Simulation summary

1. Nb2Ga in I4/mmm: PBEsol single-crystal elastic constant C13 116.1 GPa, single-crystal elastic constant C33 291.3 GPa, single-crystal elastic constant C44 60.19 GPa, ν (Hill average) 0.321, isotropic aggregate VP 5.610 km s⁻¹, polycrystalline shear wave velocity 2.878 km s⁻¹
2. tetragonal Ga₂CuV in P4/mmm, tetragonal: PBEsol single-crystal elastic constant C13 109.4 GPa, single-crystal elastic constant C33 236.1 GPa, single-crystal elastic constant C44 88.35 GPa, ν (Hill average) 0.272, isotropic aggregate VP 5.693 km s⁻¹, polycrystalline shear wave velocity 3.185 km s⁻¹
3. RbMg4PAs2 in P4/mmm: PBEsol single-crystal elastic constant C13 9.38 GPa, single-crystal elastic constant C33 42.10 GPa, single-crystal elastic constant C44 7.35 GPa, ν (Hill average) 0.254, isotropic aggregate VP 4.154 km s⁻¹, polycrystalline shear wave velocity 2.387 km s⁻¹
4. rhombohedral B₆Bi in R-3m, rhombohedral: PBEsol single-crystal elastic constant C13 42.21 GPa, single-crystal elastic constant C33 301.3 GPa, single-crystal elastic constant C44 118.3 GPa, ν (Hill average) 0.185, isotropic aggregate VP 7.196 km s⁻¹, polycrystalline shear wave velocity 4.474 km s⁻¹
5. hexagonal lithium zinc arsenide (LiZnAs) in P6₃mc, hexagonal: PBEsol single-crystal elastic constant C13 23.72 GPa, single-crystal elastic constant C33 119.8 GPa, single-crystal elastic constant C44 37.58 GPa, ν (Hill average) 0.251, isotropic aggregate VP 4.758 km s⁻¹, polycrystalline shear wave velocity 2.744 km s⁻¹
6. trigonal SiSeO in P3₁, trigonal: PBEsol single-crystal elastic constant C13 28.61 GPa, single-crystal elastic constant C33 85.20 GPa, single-crystal elastic constant C44 34.55 GPa, ν (Hill average) 0.241, isotropic aggregate VP 4.658 km s⁻¹, polycrystalline shear wave velocity 2.721 km s⁻¹
7. rhombohedral CuLi₃Cl₄ in R3m, rhombohedral: WC single-crystal elastic constant C13 24.71 GPa, single-crystal elastic constant C33 46.34 GPa, single-crystal elastic constant C44 5.31 GPa, ν (Hill average) 0.404, isotropic aggregate VP 4.257 km s⁻¹, polycrystalline shear wave velocity 1.709 km s⁻¹
8. hexagonal Au₂Sr in P6/mmm, hexagonal, in the unit cell of BaAu₂: PBEsol single-crystal elastic constant C13 19.69 GPa, single-crystal elastic constant C33 40.28 GPa, single-crystal elastic constant C44 15.20 GPa, ν (Hill average) 0.354, isotropic aggregate VP 2.426 km s⁻¹, polycrystalline shear wave velocity 1.153 km s⁻¹
9. hexagonal La₂RbKO₄ in P-6m2, hexagonal: r²SCAN single-crystal elastic constant C13 30.10 GPa, single-crystal elastic constant C33 105.2 GPa, single-crystal elastic constant C44 19.18 GPa, ν (Hill average) 0.293, isotropic aggregate VP 4.806 km s⁻¹, polycrystalline shear wave velocity 2.601 km s⁻¹
10. LiMnBi in P4/nmm: PBEsol (remark: not the ground state) single-crystal elastic constant C13 25.27 GPa, single-crystal elastic constant C33 49.41 GPa, single-crystal elastic constant C44 13.47 GPa, largest on-site spin moment 3.866 μ_B, element-resolved orbital moment for the most magnetic element 0.092 μ_B, ν (Hill average) 0.357
11. rocksaline WMgN₂: r²SCAN single-crystal elastic constant C13 90.63 GPa, single-crystal elastic constant C33 566.4 GPa, single-crystal elastic constant C44 184.6 GPa, ν (Hill average) 0.194, isotropic aggregate VP 7.465 km s⁻¹, polycrystalline shear wave velocity 4.599 km s⁻¹
12. hexagonal iridium monosilicide (IrSi) in P6₃/mmc, hexagonal: PBEsol single-crystal elastic constant C13 156.4 GPa, single-crystal elastic constant C33 526.2 GPa, single-crystal elastic constant C44 136.3 GPa, ν (Hill average) 0.347, isotropic aggregate VP 5.261 km s⁻¹, polycrystalline shear wave velocity 2.545 km s⁻¹